| compound | space group | case | theory | remark | theoretical energy band gap [eV] | measured |
|---|---|---|---|---|---|---|
| Cu2HfP2 | P-3m1 | -0.5% biaxial strain in the (0001) plane | optB88-vdW | - | 0.00 | - |
| Ca$_3$CoC$_4$ | C2/m | - | HSEsol | - | 0.00 | - |
| ordered LuIn$_{0.5}$Ga$_{0.5}$CO | P3m1 | - | DD-r2SCANH | - | 2.18 | - |
| Pb$_2$Cu$_2$ZnO$_2$S$_2$ | I4/mmm | - | r2SCAN0 | - | 2.40 | - |
| AlGaTeSSe | Pc | +3.38% [100]/[010] shear strain | HSE06 hybrid DFT | - | 2.70 | - |
| silicon diselenide | P2$_1$/c | - | PBE0 | - | 4.19 | SiSe2 (phase not stated): band gap 2.4 eV |
| HgAl$_4$As$_4$Se | R3m | - | DFT (PBEsol) | - | 1.00 | - |
| Ca$_2$MnSbO$_6$ | C2/m | +1.2% [001]/[010] shear strain | r2SCANh | not the ground state | 2.03 | - |
| KInBiH | P3m1 | - | HSE06 hybrid DFT | - | 0.58 | - |
| Ag$_2$SnCl$_6$ | R$\bar{3}$ | -2% equibiaxial strain in (0001) | HSE06+D3(BJ) | - | 3.26 | - |
| Ti2V6C4AsP3 | Cm | - | DFT-LDA | - | 0.00 | - |
| Sc$_2$InB$_2$N$_5$ | P$\bar{1}$ | - | HSE06 hybrid DFT | - | 2.44 | - |